DFT results

formula & symmetry & system & method & remark & result \\
\hline
La5YSb6 & C2/m & - & PET-OMAD-S (machine-learned potential) & - & Voigt–Reuss–Hill shear modulus 15.49 GPa; E_Hill 42.19 GPa; Poisson's ratio from the Hill-averaged bulk and shear moduli 0.362; longitudinal sound velocity v_l (polycrystalline) 3.366 km/s; transverse acoustic velocity v_T in polycrystalline form 1.566 km/s; Debye temperature from elastic constants 163.4 K \\
CaTi₂Ir₃ & P4/mmm & Irᵢ⁰ defect, 54 atoms per supercell, pure elements as reference & HSE06 & doubtful: it includes the strain energy of another functional's geometry & formation energy E_f 3.40 eV \\
MoPt₃Cu₂ (110) surface & P4/mmm & thickness t = 11.7 Å & r2SCAN+SOC & - & electronic DOS in a window of about ±0.2 eV centered on the Fermi energy 0.753 states/eV per atom \\
ordered HfGe₁.₅Si₀.₅N₄ & Cm & Sb_Ge defect (3-fold site), 1-in-6 replacement & PBEsol & - & theoretical largest E_g near the Fermi energy 0.312 eV; theoretical energy gap between occupied and unoccupied states 0.000 eV \\
LiCaGaN₂ (010) surface & P2₁/c & thickness t = 6.9 Å & HSE06 & - & electron affinity 1.86 eV \\
BaAu₂Ga₂ & P4/nmm & - & PBEsol & - & electronic DOS in a window of about ±0.4 eV centered on the Fermi energy 0.544 states/eV per atom \\
ordered AlP₀.₂₅As₀.₇₅ & P3m1 & - & PET-OMat-S (machine-learned potential) & - & elastic stiffness coefficient c44 34.90 GPa; Poisson's ratio from the Hill-averaged bulk and shear moduli 0.249; empirically estimated Vickers hardness 6.237 GPa; longitudinal sound velocity v_l (polycrystalline) 6.114 km/s; transverse acoustic velocity v_T in polycrystalline form 3.535 km/s; Debye temperature from elastic constants 411.8 K \\
PrSn₂ (100) surface & Cmmm & thickness t = 4.5 Å & PBEsol & - & surface energy 0.95 J/m2 \\
Rb₂CuTaS₄ (100) surface & Fddd & thickness t = 5.5 Å & r²SCAN & - & mean nearest-neighbor separation 2.495 Å; vertical distance between the film's topmost and bottommost nuclei 6.075 Å; closest atom–atom distance 2.156 Å \\
Hf₄Se & - & (100) thin film, ca. 8 Å thick, outermost hafnium exchanged for tin & r²SCAN & - & electronic DOS in a window of about ±0.2 eV centered on the Fermi energy 0.937 states/eV per atom \\
Na₂Li₂CaBi₂ (112̄0) surface & R3̄m & thickness t = 4.9 Å & HSE06 & - & IP 3.43 eV \\
WCoPt (010) surface & Imm2 & thickness t = 9.2 Å & HSE06 & doubtful: it includes the strain energy of another functional's geometry & surface energy 1.59 J/m2 \\
Ta2Co3Al3 & P-4m2 & Pt substituting for Co (next to 4 Al, 4 Co and 4 Ta), 1 in 12 & PBEsol & doubtful & net μ_spin per cell 1.963 μB \\
Ca₂Cu₄ZnGe₃ & P4̄m2 & Cᵢ⁰ defect, supercell size: 30 atoms & r²SCAN & - & electronic DOS in a window of about ±0.4 eV centered on the Fermi energy 0.349 states/eV per atom \\
Ag₂Sn₃Se₈ (110) surface & C2/m & thickness t = 13.0 Å & r²SCAN & - & mean nearest-neighbor separation 2.538 Å; vertical distance between the film's topmost and bottommost nuclei 12.73 Å; closest atom–atom distance 2.344 Å \\
SrO & - & (101̄1) thin film, ~15 Å thick & HSE06 & - & theoretical band gap 3.04 eV \\
Hf₃Mn₂Pd (110) surface & P4/mmm & thickness t = 4.5 Å & SevenNet-l3i5 (machine-learned potential) & - & surface energy 1.42 J/m2 \\
CuCrO2 & Cmcm & neutral Cr vacancy, 32-atom cell, from the pure elements & r²SCAN & - & formation energy E_f 6.32 eV \\
BaPtPd₂ & C2/m & Nᵢ⁰ defect, 36 atoms per supercell, pure elements as reference & TM & doubtful: it includes the strain energy of another functional's geometry & formation energy E_f 1.19 eV \\
VRh₇ & Fm3̄m & Rh_V⁰ defect, Rh-rich limit, 32-atom supercell & r2SCAN+SOC & - & formation energy E_f -0.09 eV \\
La₃Co (001) surface & Pnma & thickness t = 6.5 Å & HSE06 & - & workfunction 2.50 eV \\
Zn₃Ta₂O₈ & C2/c & - & SevenNet-0 (machine-learned potential) & - & heat of formation -2.24 eV per atom \\
ScInS₂ & - & (112̄0) thin film, ~7 Å thick, indexed on the ordered crystal's axes, outermost S replaced by O & HSEsol & - & electron affinity 2.97 eV \\
Hf5Ru4Ni & P4/mmm & (101) surface, 12.5 Å film & r²SCAN & - & mean nearest-neighbor separation 2.648 Å; vertical distance between the film's topmost and bottommost nuclei 11.66 Å; closest atom–atom distance 2.483 Å \\